DFT results

## amorphous InGaZnO4 (cooled at 270 K/ps), Ga atom (bonded to 4 O; 3.88 Å from the defect) at interstitial H (charge -1; as a hydroxyl; nearest metals Zn at 2.4 Å, Zn at 2.4 Å, In at 2.5 Å, Ga at 2.6 Å and In at 2.6 Å)
HSE06 on r2SCAN geometries results
remark: such values missed their lab check; a learned potential made the glass; metals trap two of the electrons, and in HSE06 such forms are almost never as stable as charge +1
gallium-71 quadrupolar coupling C_Q: -23.8 MHz